Simulation summary

## AlRe3 (R-3m)
DFT-PBEsol results
ρ_calc: 16.87 g/cm^3
average nearest-neighbor distance: 2.636 Å
lattice constant a: 8.574 Å
unit cell dimension c: 2.716 Å
average Re-site bond length (8 nearest neighbors): 2.656 Å